DFT results

crystal & symmetry & method & temperature coefficient of resistance (TCR) at 300 K [% per K] & electrical resistivity at 77 K [micro-ohm cm] & 8 nm wire resistivity at 300 K along the best of three axes [micro-ohm cm] & current-weighted electron mean free path at 300 K [nm] & Drude scattering time τ at 300 K [fs] & carrier thermal conductivity at 300 K according to the Wiedemann–Franz law [W/(m K)] \\
\hline
PrMg3 & Fm-3m & r²SCAN & 0.36 & 3.7 & 38 & 8.6 & 13 & 36 \\
ScTe2 & No. 71 & r²SCAN & 0.35 & 7.9 & 19 & 5.9 & 7.4 & 18 \\
TiNiP & Pnma & r²SCAN & 0.39 & 9.2 & 78 & 2.5 & 12 & 8.5 \\
SrPtGe & P213 & PBEsol + SOC & 0.35 & 6.8 & 70 & 12 & 22 & 21 \\
ScZn2 & No. 194 & r²SCAN & 0.36 & 7.3 & 56 & 3.4 & 9.5 & 15 \\
HoRuSi & No. 62 & r²SCAN & 0.37 & 11 & 57 & 2.7 & 7.7 & 10 \\
TaW & No. 8 & PBEsol + SOC & 0.36 & 1.1 & 15 & 12 & 15 & 100 \\
Y6ScSe8 & Fm-3m & r²SCAN & 0.35 & 7.0 & 47 & 5.2 & 7.3 & 19 \\
NiRu3Al4 & No. 47 & r²SCAN & 0.38 & 1.1 & 20 & 14 & 18 & 79 \\
Hf2ZrC2 & R-3m & PBEsol + SOC & 0.43 & 2.6 & 34 & 9.9 & 21 & 35 \\
Zr3RhIrIn3 & No. 174 & PBEsol + SOC & 0.35 & 6.6 & 27 & 6.5 & 13 & 19 \\
TiNiAs & Pnma & r²SCAN & 0.37 & 14 & 89 & 2.3 & 11 & 7.4 \\
La3Rh2In3 & C2/m & r²SCAN & 0.34 & 15 & 84 & 4.1 & 8.5 & 11 \\
ThRuSi3 & No. 107 & PBEsol + SOC & 0.39 & 3.9 & 41 & 7.0 & 13 & 24 \\
Y3Pd2AgIn3 & No. 189 & r²SCAN & 0.35 & 7.0 & 26 & 6.3 & 10 & 21 \\
HfGe & No. 225 & r²SCAN & 0.36 & 3.9 & 52 & 13 & 19 & 30 \\
BaCa2Ag2Sn2 & No. 166 & PBEsol + SOC & 0.35 & 12 & 140 & 14 & 32 & 12 \\
NiAs-type PtBi & - & r²SCAN & 0.34 & 2.6 & 22 & 9.0 & 8.1 & 63 \\
Sc2InN & No. 194 & r²SCAN & 0.40 & 2.8 & 25 & 6.6 & 12 & 34 \\
LaIrGe3 & No. 107 & r²SCAN & 0.36 & 4.3 & 37 & 9.0 & 13 & 28 \\
BaSrCuGeSi2 & No. 69 & r²SCAN & 0.37 & 9.5 & 110 & 12 & 28 & 11 \\
BaPd2Si2 & No. 63 & r²SCAN & 0.36 & 5.0 & 42 & 9.2 & 14 & 24 \\
CaGaSn & No. 194 & PBEsol + SOC & 0.35 & 7.6 & 93 & 16 & 29 & 17 \\
Ni2SbTe2 & No. 194 & PBEsol + SOC & 0.35 & 3.8 & 35 & 8.6 & 16 & 35 \\
Sr2IrPt3Al4 & No. 115 & PBEsol + SOC & 0.36 & 4.9 & 39 & 7.1 & 13 & 26 \\
FeB-type HfSi & No. 62 & PBEsol + SOC & 0.39 & 3.2 & 65 & 17 & 35 & 30 \\
La5AsTe4 & I4/mmm & r²SCAN & 0.34 & 7.0 & 47 & 6.1 & 9.7 & 22 \\
LaRu3B2 & No. 191 & r²SCAN & 0.37 & 6.2 & 33 & 3.2 & 6.5 & 20 \\
Sr2Pd3CuGe4 & No. 115 & r²SCAN & 0.35 & 6.9 & 47 & 4.3 & 6.0 & 21 \\
NiSi2P3 & No. 44 & r²SCAN & 0.39 & 5.1 & 34 & 14 & 21 & 21 \\
LaY2Ni4Al2 & No. 12 & r²SCAN & 0.36 & 8.2 & 37 & 4.3 & 11 & 15 \\
Hf2GaC & P63/mmc & PBEsol + SOC & 0.37 & 3.0 & 23 & 11 & 17 & 41 \\